Calculated properties

When TiTaN2 (P4/mmm) (under biaxial strain of +0.8% in the (001) plane) is calculated with CHGNet 0.3.0 (machine-learned potential), the lowest q = 0 optical phonon frequency ν_opt (minus sign if imaginary) is -118.4 cm^-1. We ran GGA-PBEsol on GeC5 (P3m1) and found that its lowest q = 0 optical phonon frequency ν_opt (minus sign if imaginary) is 225.6 cm^-1, its average high-frequency dielectric constant is 7.368, its directionally averaged long-wavelength refractive index is 2.715 and its extraordinary minus ordinary refractive index is 0.025. When HgCd4S5 (Imm2) (under biaxial strain of +2% in the (001) plane) is calculated with Stillinger-Weber (force field), the lowest q = 0 optical phonon frequency ν_opt (minus sign if imaginary) is 66.13 cm^-1. When InCu2ScO4 (P-3m1) is calculated with GGA-PBE, the lowest q = 0 optical phonon frequency ν_opt (minus sign if imaginary) is 45.04 cm^-1. When Zn3HgS4 (P3m1) is calculated with GGA-PBE, the lowest q = 0 optical phonon frequency ν_opt (minus sign if imaginary) is 32.56 cm^-1. We ran MACE-MPA-0+D3(BJ) (machine-learned potential) on Sc2SrB2O7 (R32) and found that its lowest q = 0 optical phonon frequency ν_opt (minus sign if imaginary) is 31.41 cm^-1. We ran GFN1-xTB (tight binding) on hcp copper (+3% (11-20) biaxial strain, out-of-plane dimension fixed) and found that its lowest q = 0 optical phonon frequency ν_opt (minus sign if imaginary) is 50.54 cm^-1. We ran DFT-LDA on Ga2Sn2S5 (P-3m1) and found that its lowest q = 0 optical phonon frequency ν_opt (minus sign if imaginary) is -30.68 cm^-1. We ran PET-OMat-S (machine-learned potential) on SnSi3 (P-4m2) (under biaxial strain of -3% in the (001) plane) and found that its lowest q = 0 optical phonon frequency ν_opt (minus sign if imaginary) is 91.28 cm^-1. We ran MACE-MPA-0 (machine-learned potential) on TiPbSe3 (Amm2) and found that its lowest q = 0 optical phonon frequency ν_opt (minus sign if imaginary) is -35.48 cm^-1. We ran GGA-PBE on B20 cobalt monosilicide (P213) (shear strain of +4.5% between the [001] and [110] directions) and found that its lowest q = 0 optical phonon frequency ν_opt (minus sign if imaginary) is 186.1 cm^-1. When Pt2TiHg (Fm-3m) is calculated with GGA-PBE, the lowest q = 0 optical phonon frequency ν_opt (minus sign if imaginary) is 68.16 cm^-1.